Simulation summary

Compound, Space group, Theory, V/N [Å³ per atom]
BaCu2Si, P63/mmc, r2SCAN, 21.2
RhPt3Sn2, Pmc21, r2SCAN, 16.9
Sc5RuAg4, P4/mmm, r2SCAN, 19.1
RbMnSnBr5, C2/c, r²SCAN+U+rVV10, 36.0
Li2MoSiN4, I-4, r2SCAN, 11.3
Li4Au5, I4/mmm, r2SCAN, 15.7
Co2RhPt, I4/mmm, r2SCAN, 13.1
Rh3Pt4, Immm, r2SCAN, 14.7
Zr2Co2Zn, P4/mbm, r2SCAN, 16.2
Ni5Ge3, Cmmm, r2SCAN, 11.7
V9GaGeSi, Pmm2, r2SCAN, 13.2
CaLaCu, Cmcm, r2SCAN, 31.0
Sc5Se5S2, C2/m, r2SCAN, 21.3
ScHfZn6, Amm2, r2SCAN, 15.9
BaFe2Nb4O14, P-1, r²SCAN+U, 16.9
SrLaFeTiO6, F-43m, r²SCAN+U, 12.1